zinc-blende Si0.5Ge0.5, Cr_Si, an ordered alloy, in its lowest form at each charge by HSE (remark: not checked against measurements) → (0/-1) charge transition level above the VBM at -1.5% hydrostatic volume change 0.652 eV, (0/-1) charge transition level above the VBM at +1.5% hydrostatic volume change 0.650 eV, (0/-1) transition level above the valence band maximum under -2% biaxial (001) in-plane strain, for the lowest-energy orientation 0.412 eV, (0/-1) transition level above the valence band maximum under +2% biaxial (001) in-plane strain, for the lowest-energy orientation 0.398 eV, (0/-1) charge transition level above the VBM at -1% strain under uniaxial stress along [110], most favorable defect orientation 0.552 eV, (0/-1) charge transition level above the VBM at +1% strain under uniaxial stress along [110], most favorable defect orientation 0.544 eV